Simulation summary

## ordered CoGa₀.₂₅Al₀.₇₅ [Pmmm]
r2SCAN+rVV10 results
heat of formation: -0.46 eV per atom

## AuSb [P21/m]
PET-OMat-S (machine-learned potential) results
heat of formation: -0.04 eV per atom